Computed values

B at the Ga position adjacent to As on the Ga site in zincblende gallium(III) arsenide (q = +1, S = 1/2, approximate Cs symmetry) was studied in DD-PBE0 on HSE06 geometries, where its total spin population on the As atoms equals 0.83 electrons, its total spin population on the B atoms equals 0.02 electrons and its total spin population on the Ga atoms equals 0.14 electrons.